## Cu₃AlTe₄ in P-43m, Al-site Sn, substitution level 1/4
HSE06 results
remark: doubtful
ΔE_sub: 1.08 eV

## Cr3Ge in Pm-3n, Ga substituting for Ge, 1 in 8
vdW-DF-cx results
ΔE_sub: 0.23 eV

## AgAlSiS₄ in I-4, Al-site Ga, substitution level 1/5
revTPSS results
remark: doubtful: it includes the strain energy of another functional's geometry
ΔE_sub: 0.99 eV

## In₃S₄ in I4₁/amd, In-site Al (4-fold site), substitution level 1/12
MACE-MPA-0 (machine-learned potential) results
ΔE_sub: -1.00 eV

## Pd₂AgSe₄ in I4₁/amd, Ag-site Au, substitution level 1/4
MACE-MPA-0 (machine-learned potential) results
ΔE_sub: 0.07 eV

## TaPd in P4/nmm, Pd-site Mn, substitution level 1/16
HSE06 results
remark: doubtful: it includes the strain energy of another functional's geometry
ΔE_sub: 3.39 eV

## Sc₃Rh₂In₃ in P-62m, Rh-site Ag, substitution level 1/6
PET-OMat-S (machine-learned potential) results
ΔE_sub: 0.87 eV

## cubic perovskite KNiF₃, Ni-site In, substitution level 1/6
GGA-PBEsol results
ΔE_sub: -0.85 eV